{"compound": "polar orthorhombic (Pca21) ZrO2 with Gd on 12.5% of the cation sites and F on 6.25% of the anion sites", "system": "stress-free, one quasi-random Zr28Gd4O60F4 cell", "method": "DFT (r2SCAN)", "remark": "not checked against measurements; 4f levels left out", "calculated band gap (counting any defect levels) [eV]": 4.38}
{"compound": "diamond (carbon)", "system": "substitutional selenium atom, charge state +2, free-carrier scattering neglected, defect concentration 1 × 10²⁰ cm⁻³", "method": "PBEsol (partly with r²SCAN force constants) + T-matrix and Boltzmann transport", "remark": "the same calculation in r2SCAN missed its lab check on dopants that give free carriers; from a small supercell, whose images affect the defect strongly", "200 K lattice thermal conductivity [W/(m·K)]": 899, "400 K lattice thermal conductivity [W/(m·K)]": 517, "600 K lattice thermal conductivity [W/(m·K)]": 445}
{"compound": "otherwise clean In0.25Ga0.75N(10-10) surface", "system": "reaction Mg(C5H5)2(g) + NH2* → NH(MgC5H5)* + C5H6(g) (exchange with a surface group; the two bonds swap partners) at a surface Ga atom, H bonded to a neighbouring N, A = 1.39 nm² per cell", "method": "HSE06-D3(BJ)//r²SCAN+rVV10", "remark": "not checked against measurements; a higher saddle may lie on the way; a lower path may exist; crowded by its periodic images; one random arrangement of the alloy; the saddle covers only a later part of the step", "Ea from the start of the path [eV]": 1.85, "ΔE‡ measured from the infinitely separated reactants [eV]": -1.15, "reverse barrier from the adsorbed products [eV]": 0.51}
{"compound": "clean Cu(111) surface", "system": "reaction HfCp(NMe2)3 → C11H22HfN3* + H* (by C-H scission; HfCp(NMe2)3 = (cyclopentadienyl)tris(dimethylamido)hafnium) at a full inhibitor layer of 1-hexyne (bound by BuCCH → C6H9* + ½ H2; 6.1 per nm²), 1.48 nm² surface unit cell", "method": "rev-vdW-DF2//r²SCAN+rVV10", "remark": "not checked against measurements; a surface atom is drawn up, over an unknown barrier; from a constrained structure, not a true saddle", "transition-state level, with the zero of energy at the separated reactants [eV]": 4.43, "activation energy Ea referenced to the adsorbed state [eV]": 4.86, "transition-state destabilization by the inhibitor (positive if raised), inhibited minus uninhibited surface at their respective best sites [eV]": 4.77}
{"compound": "O_i in low-density a-InGaZnO4 (ρ = 4.75 g/cm³)", "system": "at a site where it rests at charge 0 as a peroxide ion, with O bonded to Zn at 1.95 Å, In at 2.15 Å, and O bonded to Zn at 2.12 Å, In at 2.29 Å, In at 2.31 Å", "method": "HISS", "remark": "a learned potential made the glass; not checked against measurements, and a related check on crystals missed; a single hole may be bound too weakly; one site in one model", "(-/0) acceptor level below the conduction band [eV]": 1.29, "(2-/-) double acceptor level below the conduction band [eV]": 1.41, "(-/0) acceptor level above the valence band [eV]": 2.26, "(2-/-) double acceptor level above the valence band [eV]": 2.14}
{"compound": "cubic Al3Sc (scandium trialuminide)", "space_group": "Pm-3m, #221", "system": "suspended (111)-oriented film, 3.07 nm in thickness,, slab of 13 atomic layers, ordered N adlayer (3.5 atoms/nm²) on the top surface, 300 K, transport along [1-21]", "method": "DFT (r2SCAN)", "remark": "not checked against measurements", "width-normalized ballistic conductance [G₀/nm]": 13.6, "ballistic conductance per unit cross-sectional area [×10¹⁵ S/m²]": 0.345, "area-normalized ballistic conductance relative to bulk": 0.613, "conductivity normalised by its bulk value at the same constant τ": 0.420, "fraction of the adsorbate-free film's ballistic conductance along the same lattice direction": 0.942}
{"compound": "monoclinic zirconium oxide", "space_group": "P21/c, #14", "system": "antimony atom occupying a zirconium lattice site", "method": "r²SCAN with HSE06 band edges", "remark": "this method missed its lab check", "upper limit of the stable charge-state range [e]": 1, "lowest stable charge state q [e]": -1}
{"compound": "phenol adsorbed on α-quartz SiO2(0001) with 9.7 geminal silanols per nm²", "system": "non-dissociative adsorption, θ = 0.70 nm⁻²", "method": "HSE06-D3//r²SCAN+rVV10", "remark": "the same calculation in r2SCAN+rVV10 missed its lab check", "adsorption energy, defined as E(adsorbate/surface) − E(surface) − E(free adsorbate) [eV]": -0.71}